Computed values

The oxygen–gold complex (O(i)–Au(Si)) in Si (charge -1, Cs symmetry, local vibrational mode: the highest of 2, an asymmetric Si-O-Si stretch) was studied in r2SCAN meta-GGA, where its isotope shift of the harmonic wavenumber (¹⁸O in place of ¹⁶O at the defect's O) equals -50.2 cm-1.